Computed values

* WMoS2Se2 in Pm, sheet, 2 layers: PBE+D3(BJ) hole conductivity effective mass (directional harmonic mean) 1.048 mₑ
* BiSbSeTe2 in P21/m: r2SCAN+D3(BJ) hole conductivity effective mass (directional harmonic mean) 0.140 mₑ
* PbGePBr in Pmn21: rev-vdW-DF2 hole conductivity effective mass (directional harmonic mean) 0.389 mₑ
* r-BN in R3m, sheet, 1 layer: rVV10 hole conductivity effective mass (directional harmonic mean) 0.653 mₑ
* Bi4Sb4Te11Se in No. 6: r2SCAN+D3(BJ) (remark: doubtful: the gap is so narrow that the bands may be inverted) hole conductivity effective mass (directional harmonic mean) 0.047 mₑ
* SnSSe in No. 6, free-standing 2D crystal, 1L: PBE+D3 hole conductivity effective mass (directional harmonic mean) 0.363 mₑ
* Hf2SrBaO6 in No. 123: SCAN (remark: doubtful) hole conductivity effective mass (directional harmonic mean) 1.265 mₑ
* WTe2MoO12 in No. 123: GGA-PBEsol (remark: doubtful: the gap is so narrow that the bands may be inverted) hole conductivity effective mass (directional harmonic mean) 1.457 mₑ
* NbTaAl2O8 in No. 8: r2SCAN+rVV10 (remark: doubtful) hole conductivity effective mass (directional harmonic mean) 1.353 mₑ
* Si5C7 in P1: GFN1-xTB (tight binding) (remark: doubtful: the gap is so narrow that the bands may be inverted) hole conductivity effective mass (directional harmonic mean) 0.656 mₑ
* 4H-cadmium iodide: PBE+D3(BJ) hole conductivity effective mass (directional harmonic mean) 0.719 mₑ
* Cd2Zn2Se3Te in Cm: PBE+D3 hole conductivity effective mass (directional harmonic mean) 0.193 mₑ
* Sb2Se3 (antimony selenide) in No. 62, free-standing 2D crystal, 1L: PBE+D3(BJ) (remark: doubtful) hole conductivity effective mass (directional harmonic mean) 0.528 mₑ
* Ta4ScLuY2O16 in No. 5: DFT-LDA hole conductivity effective mass (directional harmonic mean) 1.934 mₑ, enthalpy of mixing ΔH_mix from the C2 end members YScTa2O8 and YLuTa2O8 1.148 meV atom⁻¹
* Mg2HfGeO6 in Cm: GGA-PBE (remark: doubtful) hole conductivity effective mass (directional harmonic mean) 3.402 mₑ
* GeBi2S2Te2 in No. 160: rVV10 hole conductivity effective mass (directional harmonic mean) 0.611 mₑ, Hill shear modulus 17.92 GPa, Hill-averaged Young's modulus 45.69 GPa, elastic constant C11 68.20 GPa, elastic constant C12 29.20 GPa